Calculated properties

formula; space group; system; functional; remark; result
one Au adatom at the A step of Hf(0001), the step with a square microfacet; -; -; transition-state theory on r²SCAN+rVV10 with PBEsol's prefactor; "this method missed its lab check on barriers; the slab's magnetism may be an artefact"; "hopping rate per path along the step edge, at its foot, at 25 °C 11000 s⁻¹; hopping rate per path along the step edge, at its foot, at 100 °C 510000 s⁻¹; hopping rate per path along the step edge, at its foot, at 250 °C 3.9e+07 s⁻¹; hopping rate per path along the step edge, at its foot, at 400 °C 4.3e+08 s⁻¹"
Y-doped polar orthorhombic HfO2 (Pca2₁) with Y on 12.5% of cation sites and charge-compensating vacancies on 3.12% of O sites; -; biaxially strained (-2%) (001) film, one Hf28Y4O62 special quasi-random supercell, monodomain state, direction 1 the long axis and direction 3 the polar axis, with P measured from fluorite; LDA; not checked against measurements; "elastic stiffness constant C11 414 GPa; elastic stiffness constant C22 410 GPa; elastic stiffness constant C33 437 GPa; elastic stiffness constant C23 163 GPa; elastic stiffness constant C13 155 GPa; elastic stiffness constant C12 207 GPa"
theta-Al2O3; C2/m; Hf on Al's site next to a vacancy of O, in its lowest form at each charge; HSE06; "the supercell may bias an open shell's anisotropy; not checked against measurements"; "algebraically smallest eigenvalue of P_ij, the elastic dipole tensor, in the 0 charge state (positive if the crystal expands) 5.5 eV; second-largest principal component of the elastic dipole tensor for charge state 0 (positive if the defect expands the lattice) 7.3 eV; highest principal component of the elastic dipole tensor, P_max (charge state 0, positive for expansion of the host) 13.4 eV"
H interstitial defect near the SiO2–GaN(1-100) interface; -; 3.5 Å from interface 2 in a-SiO2, bonded to 1 O for q = +1 and to 1 Si for q = -1; r2SCAN; "one site in one model; its depth differs with its charge; the same calculation in HSE06 missed its lab check"; effective U for charge state 0 -3.08 eV
SiO2 (amorphous, low density); -; reaction Si-O + HCl → Si-Cl + H-O of one molecule with one Si-O bond, single typical site: bond length 1.62 Å, Si under attack with 4 O neighbors, departing O with 2 Si neighbors and a bond angle of 129°; transition-state theory on r²SCAN+rVV10; "not checked against measurements; the glass is a bond-switching model; no tunnelling or back reaction"; "log10(A/s⁻¹) at 25 °C (ZPE term included in A) 10.7; lg k at 400 °C (rate constant k in s⁻¹, reactant molecule already beside the bond) -2.8; lg r at 400 °C (reaction frequency r per bond in s⁻¹, gas uptake equilibrated at 1 bar) -7.3; log10(A/s⁻¹) at 400 °C (ZPE term included in A) 11.1; lg k at 900 °C (rate constant k in s⁻¹, reactant molecule already beside the bond) 3.2; lg r at 900 °C (reaction frequency r per bond in s⁻¹, gas uptake equilibrated at 1 bar) -1.8"
atomic N adsorbed on Al/Cu-terminated η2-CuAl(001) (axes b < c < a); -; -; optB88-vdW//rev-vdW-DF2; the same calculation in rev-vdW-DF2 missed its lab check; formation energy (reference species: NH3(g), H2(g)) 0.23 eV
amorphous In-Ga-Zn oxide (In:Ga:Zn = 1:2:1); -; "O atom (bonded to 2 In and 1 Ga; 2.64 Å from the defect) at an O vacancy holding one H (charge +1; as H on metal; the missing O was bonded to 1 In and 2 Ga; nearest metals Ga at 1.8 Å, In at 2.3 Å, Zn at 2.8 Å, Zn at 2.8 Å and Zn at 3.1 Å)"; r2SCAN; "not checked against measurements; a learned potential made the glass; without the cell's charged background, about 0.2 eV higher per unit of positive charge; with the core hole its sign may differ"; "initial-state contribution to the O 1s binding energy shift from the average over O atoms in the defect-free film -0.12 eV; initial-state chemical shift of the O 1s XPS binding energy from the same atom's defect-free value 0.12 eV"
cubic WN; Pm-3m, cubic; S interstitial defect, minimum-energy configuration, S_N plus kicked-out N, S coordination 4 W + 8 N, off-lattice host N; r2SCAN; -; "shortest S-W interatomic distance 2.25 Å; shortest S-N interatomic distance 2.92 Å; off-center displacement of S from the vacancy at the nearest ideal N site 0.00 Å"